formula & symmetry & system & theory & result \\
\hline
trigonal MgH$_2$ & P$\bar{3}$m1, trigonal & (0001) surface plane & r²SCAN & specific surface energy 0.02 J/m² \\
cubic Sc$_4$ON$_3$ & Pm$\bar{3}$m, cubic & - & r²SCAN & net magnetization 0.00 μB per atom \\
orthorhombic BaThZr$_5$Pb & Cmcm, orthorhombic & - & GGA-PBEsol & D$_{calc}$ 7.83 g/cm3; energy above the convex hull of competing phases 79 meV per atom; total DOS at the Fermi energy 1.12 per eV per atom \\
CuTaN2 & Pna21 & - & HSE & formation energy -0.54 eV per atom \\
hexagonal RbTi$_3$N$_4$ & P6$_3$/mmc, hexagonal & - & r²SCAN & average volume per atom 11.6 Å^3/atom \\
tetragonal BaSrSc$_6$Ti$_2$Os$_6$Sb$_2$ & P4mm, tetragonal & - & r²SCAN & room-temperature resistivity 30.4 micro-ohm cm \\
Na2Zn2O3 & P43212 & - & r²SCAN & calculated energy gap 1.80 eV \\
orthorhombic HgZn$_6$Ga$_2$S$_9$Cl$_2$ & Imm2, orthorhombic & - & r²SCAN+rVV10 & D$_{calc}$ 4.26 g/cm3; energy above the convex hull of competing phases 22 meV per atom; cohesive energy of the solid 3.28 eV per atom \\
trigonal RbSm$_3$Hf$_4$Sb$_2$Te$_2$O$_{24}$ & P$\bar{3}$, trigonal & - & r²SCAN & D$_{calc}$ 6.73 g/cm3; energy above the convex hull of competing phases 72 meV per atom \\
tetragonal BaLaTi$_2$N$_4$ & P4mm, tetragonal & - & r²SCAN & formation energy -1.56 eV per atom \\
orthorhombic NiAg$_2$Zn$_5$ & Amm2, orthorhombic & - & DFT-LDA & formation energy -0.08 eV per atom \\
trigonal NaLa$_2$Th$_2$Pa & P$\bar{3}$m1, trigonal & - & r²SCAN & net magnetization 0.00 μB per atom \\